Compound & Space group & Case & Theory & Remark & Result \\
\hline
Ta$_{5}$W & Cmmm & - & HISS & - & average DOS within approximately ±0.2 eV of the Fermi level 0.826 states/eV per atom \\
LaRhPdP$_{2}$ & P4/nmm & (100) surface, 4.2 Å thick layer & r²SCAN & - & average DOS within approximately ±0.2 eV of the Fermi level 0.799 states/eV per atom \\
Sc$_{4}$AgCu & P4/mmm & - & r2SCAN+D3(BJ) & - & average DOS within approximately ±0.2 eV of the Fermi level 0.840 states/eV per atom; near-E$_{F}$ spin polarization 19.82 %; highest spin magnetic moment among all atomic sites 0.530 μ_B \\
CuAuO$_{2}$ & P6$_{3}$/mmc & (10-10) surface, 7.7 Å thick layer & optPBE-vdW & - & average DOS within approximately ±0.2 eV of the Fermi level 0.541 states/eV per atom; highest spin magnetic moment among all atomic sites 0.000 μ_B \\
TiTaNb$_{2}$C$_{3}$ & R3m & (11-20) surface, 6.2 Å thick layer & r²SCAN & - & average DOS within approximately ±0.2 eV of the Fermi level 0.637 states/eV per atom \\
Ge5Si4C & R3m & (11-20) surface, 5.7 Å film & HISS & - & average DOS within approximately ±0.2 eV of the Fermi level 0.182 states/eV per atom \\
BaMgAuAg & R3m & (11-20) surface, 7.1 Å thick layer & LDA & doubtful & average DOS within approximately ±0.2 eV of the Fermi level 0.476 states/eV per atom \\
Mg4RhNi & I422 & - & GGA-PBEsol & doubtful & average DOS within approximately ±0.2 eV of the Fermi level 0.494 states/eV per atom \\